When GdIn<sub>3</sub> (space group Pm-3m, cubic) is calculated with rev-vdW-DF2 (remark: in its own antiferromagnetic order), the magnetic moment is 0.00 μ_B/atom. We ran PBE0 on LiCrGe<sub>2</sub>O<sub>6</sub> pyroxene and found that its magnetic moment is 0.30 μ_B/atom. When pseudo-hollandite TlCr<sub>5</sub>Se<sub>8</sub> is calculated with AM05 (remark: in its own antiferromagnetic order), the magnetic moment is 0.00 μ_B/atom. When rock salt SmTe (explicit 4f valence electrons) is calculated with RPBE, the magnetic moment is 3.00 μ_B/atom. When Ni<sub>2</sub>TiSn (space group Fm-3m, cubic) is calculated with BLYP, the magnetic moment is 0.00 μ_B/atom. When FeO (space group Fm-3m) is calculated with rVV10 (remark: in its own antiferromagnetic order), the magnetic moment is 0.00 μ_B/atom. When rutile OsO<sub>2</sub> is calculated with SCAN (remark: in its own antiferromagnetic order), the magnetic moment is 0.00 μ_B/atom. When frohbergite (FeTe<sub>2</sub>) is calculated with r²SCAN0, the magnetic moment is 0.67 μ_B/atom. We ran DFT-LDA on Ni2TiIn (space group Fm-3m) and found that its magnetic moment is 0.00 μ_B/atom. When L21 Pd<sub>2</sub>TiIn is calculated with vdW-DF2, the magnetic moment is 0.00 μ_B/atom. When cubic antiperovskite MgNi<sub>3</sub>C is calculated with rev-vdW-DF2, the magnetic moment is 0.00 μ_B/atom. When C15 HfCo<sub>2</sub> (space group Fd-3m, cubic) is calculated with HSEsol (remark: in its own antiferromagnetic order), the magnetic moment is 0.00 μ_B/atom.